BaP3 in P21/c | vdW-DF-C09 | conduction-band effective mass 0.69 m₀
MgCd2Zn2O5 in P1 | GAM | conduction-band effective mass 0.18 m₀
C46H54Si2 in P-1, at 2 GPa | rVV10 (remark: doubtful) | conduction-band effective mass 2.70 m₀
C11H13ClN2O in P-1 | HSE06+D3 (remark: doubtful) | conduction-band effective mass 4.75 m₀
C5H10CdN4O4S2 in P212121, at 6 GPa | PBEsol+D3(BJ) | conduction-band effective mass 3.42 m₀
C6Al2Cl10N2Te4 in P-1 | rVV10 | conduction-band effective mass 1.23 m₀
AlGaNb2O8 in Cm, +0.5% uniaxial strain along [001] | PBEsol (remark: doubtful) | conduction-band effective mass 1.39 m₀
MgSnSeTe in P63mc, on the lattice of CdSnSeTe | r2SCAN+rVV10 | conduction-band effective mass 0.37 m₀
KVN2 in Fd-3m | SCAN+rVV10 | conduction-band effective mass 0.25 m₀
C14H20MnN2S10 in P-1 | LDA+U (remark: doubtful) | conduction-band effective mass 3.98 m₀
SrCdW2O8 in I-4 | r2SCAN | conduction-band effective mass 0.94 m₀
Sc2BiSbSe6 in Cm | r2SCAN+D3(BJ) | conduction-band effective mass 0.64 m₀
In3Al3P2As4 in P3m1, +0.75% biaxial strain in the (0001) plane | HSE06 | conduction-band effective mass 0.10 m₀
Kr in Fm-3m, at 4.5 GPa | LDA | conduction-band effective mass 0.36 m₀; vs lab value: Kr (solid, Fm-3m) at ambient pressure: electron mass 0.5 m_e (from Wannier series of methyl iodide impurity, impurity absorption spectra)
RbK4CuBi2 in R-3m | PBEsol | conduction-band effective mass 0.13 m₀
Lu2Ni2O7 in Fd-3m | r2SCAN | conduction-band effective mass 0.84 m₀